Formula & Symmetry & Functional & Young's modulus E from the HSE06 hybrid functional [GPa] & HSE06 shear modulus G [GPa] & Elastic bulk modulus [GPa] \\
\hline
tetragonal Gd2 Ni2 O5 & P4/mmm & hybrid DFT (HSE06) & 137 & 51 & 148.6 \\